First-principles data

rev-vdW-DF2//r2SCAN+rVV10 predicts that the reaction PH3(g) → PH2* + H* (dissociative adsorption) at two neighbouring rebonded atoms at a step's foot (bare Si and bare Si) on adsorbate-free Si(001)-2×1 with SB steps in the rebonded configuration (4.73 nm² slab cell) (remark: not checked against measurements; other bonds change too; the steps were kept buckled, though a level form with spins is lower in some methods) has an adsorption energy before reaction, E(adsorbed) − E(separated) of -1.17 eV.
HSE06-D3(BJ)//r2SCAN+rVV10 gives the etch step (*NH)2(*O)Si(OH) + H2O(g) → (*NH)(*O)Si(OH)2 + *NH2 (H2O breaking the Si-N back bond) on NH2/OH/NH-terminated a-Si2N2O (1.7, 3.4 and 3.4 groups/nm², respectively) (Si site with initial bond lengths Si-O 1.62, 1.66 Å and Si-N 1.70, 1.73 Å, breaking the 1.73 Å bond, 1.18 nm² cell) (remark: not checked against measurements; one patch of a glass that a learned potential made; one site of one small amorphous model; the surface is metastable, as it has a lower form) an E_ads = E(surface + reactant) − E(surface) − E(reactant) of -0.71 eV and a reaction energy ΔE at the best site identified (product minus isolated reactants) of -0.89 eV.
HSE06-D3(BJ)//r2SCAN+rVV10 gives the reaction O-H* + WF6 → O-WF5* + HF (first ligand exchange) on Ge(100)-(2×1) with 0.5 ML OH and 0.5 ML H, one of each per dimer, every OH on the same side of the dimer row (1.28 nm² slab cell) (remark: not checked against measurements) an adsorption energy before reaction, E(adsorbed) − E(separated) of -0.81 eV, an energy change on going from the separated reactants to the separated products of -0.85 eV, a product-complex energy relative to the separated reactants (products adsorbed, not yet desorbed) of -1.40 eV and a product desorption energy of 0.55 eV.
rev-vdW-DF2//r2SCAN+rVV10 predicts that the reaction O-H* + SiMe2(NMe2)2 → O-SiMe2(NMe2)* + HNMe2 (first ligand exchange) on hydroxylated (101) surface of α-cristobalite SiO2, 4.9 OH nm⁻², all single silanols (1.63 nm² slab cell) (remark: not checked against measurements) has an adsorption energy before reaction, E(adsorbed) − E(separated) of -0.91 eV, an energy change on going from the separated reactants to the separated products of -0.90 eV and an E_rxn at the most stable site found (separated products vs. separated reactants) of -1.26 eV.
r2SCAN+rVV10 gives the etch step (*N)2(*NH)Si(NH2) + H2O(g) → (*N)2(*NH)Si(OH) + NH3(g) (H2O replacing NH2) on amorphous Si3N4 with 4.3 NH2 and 4.3 NH per nm² (at the Si that starts bonded to N at 1.71, N at 1.71, N at 1.81 and N at 1.85 Å, whose 1.71 Å bond breaks, 1.16 nm² cell) (remark: not checked against measurements; one patch of a glass that a learned potential made; one site of one small amorphous model; the surface is metastable, as it has a lower form) an E_ads = E(surface + reactant) − E(surface) − E(reactant) of -0.49 eV and a reaction energy E_rxn (separated reactants to separated products, best of the sites sampled) of -0.66 eV.
rev-vdW-DF2//r2SCAN+rVV10 gives the reaction WCl5 → WCl4* + Cl* (dissociative adsorption) on clean Cu(111) (0.88 nm² slab cell) (remark: not checked against measurements) an adsorption energy before reaction, E(adsorbed) − E(separated) of -1.91 eV, a reaction energy ΔE, separated reactants → product of -2.02 eV and a ΔE_rxn from the separated reactants to the product, at the most favourable site found of -2.21 eV.
r2SCAN+rVV10 predicts that the reaction Ge2H6(g) → GeH3* + GeH3* (dissociative adsorption) at the two atoms of one dimer (bare Ge and bare Ge) on otherwise H-terminated Si0.75Ge0.25(001)-(2×1), coherently strained to Si (−1.0% strain) (2.36 nm² slab cell) (remark: not checked against measurements; one random arrangement of the alloy) has an adsorption energy before reaction, E(adsorbed) − E(separated) of -0.52 eV and a ΔE_rxn from the separated reactants to the product, at the most favourable site found of -2.21 eV.
HSE06-D3(BJ)//r2SCAN+rVV10 gives the etch step *Ti + *OH + HCl(g) → *Ti-Cl + H2O(g) (HCl turning OH into H2O, with its Cl going to Ti; once the site has reacted with 1 HCl) on SrTiO3(001) (tetragonal phase, TiO2 termination, no adsorbates) (lateral cell area of 1.21 nm²) (remark: not checked against measurements) an E_ads of the reactant prior to reaction (more negative = stronger binding) of -0.94 eV, an energy change of reaction, separated reactants to products after desorption of 0.14 eV, a reaction energy ΔE = E(separated products) − E(separated reactants), best site found of -0.10 eV and a final-state energy before desorption, relative to the separated reactants of -1.09 eV.
r2SCAN+rVV10 predicts that the reaction AsH3(g) → AsH2* + H* (dissociative adsorption; AsH2 goes to the Si atom and H to the Ge atom) at the two atoms of one dimer (bare Ge and bare Si) on adsorbate-free Ge(001)-(2×1) (2.56 nm² slab cell) (remark: not checked against measurements) has an adsorption energy before reaction, E(adsorbed) − E(separated) of -0.95 eV and a reaction energy ΔE, separated reactants → product of -2.01 eV.
RPBE//r2SCAN+rVV10 gives the reaction PH3(g) + H* → PH2* + H2(g) (exchange with a surface group; the two bonds swap partners) at a surface Si atom on H-covered Si(001)-2×1, with one P atom just under the site (2.36 nm² cell) (remark: not checked against measurements) an adsorption energy before reaction, E(adsorbed) − E(separated) of 0.20 eV, an energy change on going from the separated reactants to the separated products of -0.03 eV, a product-complex energy relative to the separated reactants (products adsorbed, not yet desorbed) of -0.04 eV and a product desorption energy of 0.00 eV.
HSE06-D3(BJ)//r2SCAN+rVV10 predicts that the ligand transfer F* + Al(CH3)3 → CH3* + AlF(CH3)2, which hands CH3 to the added Hf atom (originally bonded to 6 F) on HfF4(100) carrying one additional HfF4 formula unit (lateral cell area of 1.52 nm²) (remark: not checked against measurements) has an E_ads of the reactant prior to reaction (more negative = stronger binding) of -1.44 eV, an energy change of reaction, separated reactants to products after desorption of 0.17 eV, a final-state energy before desorption, relative to the separated reactants of -1.83 eV and an E_des of the gaseous product of 2.01 eV.
HSE06-D3(BJ)//r2SCAN+rVV10 with a ωB97M-V cluster correction gives the etch step (*C)3SiH + I(g) → (*C)3Si• + HI(g) (I• taking H) on 4H-SiC(0001) surface with each topmost Si atom terminated by one H atom (periodic slab with a lateral area of 0.98 nm²) (remark: not checked against measurements; on the hexagonally stacked one of this polytype's two terraces; without the halogen atom's spin-orbit coupling) an E_ads = E(surface + reactant) − E(surface) − E(reactant) of -0.28 eV and a ΣE(isolated products) − ΣE(isolated reactants) of 0.85 eV.
r2SCAN+rVV10 predicts that the reaction O-Hf(NMe2)3* + H2O → O-Hf(NMe2)2(OH)* + HNMe2 (co-reactant's ligand exchange; following O-H* + Hf(NMe2)4 → O-Hf(NMe2)3* + HNMe2; the grafted Hf is bonded to one O and two OH of the surface) on hydroxylated hexagonal La2O3(0001), with 10.0 OH per nm² (1.20 nm² cell) (remark: not checked against measurements) has an adsorption energy before reaction, E(adsorbed) − E(separated) of -0.93 eV, an energy change on going from the separated reactants to the separated products of -0.68 eV, a product-complex energy relative to the separated reactants (products adsorbed, not yet desorbed) of -0.81 eV and a product desorption energy of 0.13 eV.
r2SCAN+rVV10 gives the reaction O-AlMe(OiPr)* + H2O → O-Al(OH)(OiPr)* + CH4 (co-reactant's ligand exchange; following O-H* + AlMe2(OiPr) → O-AlMe(OiPr)* + CH4; the grafted Al is bonded to one O and one OH of the surface) on hydroxylated α-Al2O3(0001), with 15.3 bridging OH per nm² (1.37 nm² cell) (remark: not checked against measurements) an adsorption energy before reaction, E(adsorbed) − E(separated) of -0.84 eV, an energy change on going from the separated reactants to the separated products of -1.58 eV, a product-complex energy relative to the separated reactants (products adsorbed, not yet desorbed) of -1.81 eV and a product desorption energy of 0.24 eV.
r2SCAN+rVV10 predicts that the reaction O-H* + Hf(OtBu)4 → O-Hf(OtBu)3* + tBuOH (first ligand exchange) on hydroxylated monoclinic HfO2(-111) surface with terminal and bridging OH densities of 2.3 and 2.3 nm⁻², respectively (1.31 nm² slab cell) (remark: not checked against measurements) has an adsorption energy before reaction, E(adsorbed) − E(separated) of -3.45 eV, an energy change on going from the separated reactants to the separated products of -1.92 eV, an E_rxn at the most stable site found (separated products vs. separated reactants) of -2.49 eV, a product-complex energy relative to the separated reactants (products adsorbed, not yet desorbed) of -2.67 eV and a product desorption energy of 0.75 eV.
rev-vdW-DF2//r2SCAN+rVV10 predicts that the reaction WCl5 → WCl4* + Cl* (dissociative adsorption) on clean Ru(0001) (1.01 nm² slab cell) (remark: not checked against measurements) has an adsorption energy before reaction, E(adsorbed) − E(separated) of -4.73 eV and a ΔE_rxn from the separated reactants to the product, at the most favourable site found of -5.34 eV.